Simulation summary

YInGa4N6 (#8), (010) in-plane biaxial strain of +1.2% by HSE06@PBE (remark: doubtful: the step to a band edge, which was taken from another method's bands, may not hold here) => computed energy gap 2.40 eV
ordered Ga0.5Al0.5N (#160) by PBE0@PBE => computed energy gap 4.43 eV
Al4C2Sn (#160), pressure: 2 GPa by LDA => computed energy gap 0.00 eV
HfGeSi4N8 (#6), +2.25% [010] uniaxial strain, lateral dimensions fixed by HSE06@PBE => computed energy gap 4.02 eV
ordered W0.75Mo0.25SeTe (#25), -3% uniaxial deformation along [001] by GLLB-SC => computed energy gap 1.01 eV
AgCu3Pd2Sn2 (#160) by WC => computed energy gap 0.00 eV
zinc-blende InP by PBE0 => computed energy gap 1.81 eV [lab value: band gap = 1.35 eV (cubic (-43m))]
AlPO4 (#186), +2.4% biaxial strain parallel to (0001), zero out-of-plane strain by HSE06@PBE => computed energy gap 6.87 eV [lab value: unstrained AlPO4 (phase not stated): optical gap = 8.1 eV]
Al2PAs (R3m), +1% biaxial strain in the (0001) plane by HSE06@PBE => computed energy gap 2.12 eV
SnNbSe2Te2 (#156) by rev-vdW-DF2 => computed energy gap 0.00 eV
SnZnO2 (#99) by HSE06@PBE => computed energy gap 2.21 eV
In3GaSe3S, sheet, +1.2% biaxial strain in its plane by HSE06@PBE => computed energy gap 2.39 eV